Calculated properties

Task: estimate the r2SCAN+rVV10 result for a (100) slab of In4Se3 (#58) (top layer InSe2, then InSe).
Answer: tensile surface stress averaged over directions 0.8 N/m

Q: What does r2SCAN+rVV10 give for a (10-11) slab of rhombohedral Bi (#166) (top layer Bi, then Bi)?
A: The tensile surface stress averaged over directions is 2.0 N/m.

Task: estimate the DFT-r2SCAN result for a (110) slab of CeSn3 (#221) (top layer a half-occupied layer of Sn, then CeSn).
Answer: tensile surface stress averaged over directions 0.3 N/m

Task: estimate the DFT-r2SCAN result for the (010) surface of Fe3N2 (Pbcm) (ending in Fe over Fe2N, 2 N and Fe2N).
Answer: tensile surface stress averaged over directions 1.8 N/m

Task: estimate the DFT-r2SCAN result for a (110) slab of PdSn3 (#64) (top layer a half-occupied layer of Sn, then Pd).
Answer: tensile surface stress averaged over directions 0.2 N/m

Task: estimate the r2SCAN+rVV10 result for a (100) slab of BiSbTe3 (#11) (top layer Te, then SbTe).
Answer: tensile surface stress averaged over directions 0.0 N/m

Q: What does r2SCAN+U give for the (001) surface of CsTiF4 (P4/nmm) (ending in half a plane of Cs over Cs)?
A: The tensile surface stress averaged over directions is -0.5 N/m.

Q: What does DFT-r2SCAN give for a (0001) slab of UPdSb (#194) (top layer a half-occupied layer of U, then PdSb)?
A: The tensile surface stress averaged over directions is -0.3 N/m.

Task: estimate the DFT-r2SCAN result for the (100) surface of Ti3Rh5 (Pbam) (ending in Rh over Ti).
Answer: tensile surface stress averaged over directions 1.9 N/m

Task: estimate the r2SCAN+rVV10 result for the (0001) surface of K4HgAs2 (R-3m) (ending in K over As).
Answer: tensile surface stress averaged over directions 0.3 N/m

Q: What does DFT-r2SCAN give for the (10-10) surface of La4MnOS6 (P63mc) (ending in half a plane of Mn over S)?
A: The tensile surface stress averaged over directions is 0.2 N/m.

Q: What does DFT-r2SCAN give for a (001) slab of Ba(N3)2 (#11) (top layer N, then N, N and Ba)?
A: The tensile surface stress averaged over directions is 0.7 N/m.

Q: What does r2SCAN+rVV10 give for a (100) slab of Zn2Sn2As3P (#5) (top layer a half-occupied layer of As, then ZnSn)?
A: The tensile surface stress averaged over directions is 1.1 N/m.

Task: estimate the r2SCAN+rVV10 result for a (010) slab of Y5GaS9 (#2) (top layer Y, then Ga).
Answer: tensile surface stress averaged over directions -0.1 N/m

Task: estimate the DFT-r2SCAN result for the (010) surface of IrGe2 (C2/m) (ending in IrGe2 over IrGe2).
Answer: tensile surface stress averaged over directions -0.1 N/m

Q: What does DFT-r2SCAN give for a (001) slab of Y4C7 (#14) (top layer Y, then Y)?
A: The tensile surface stress averaged over directions is -0.9 N/m.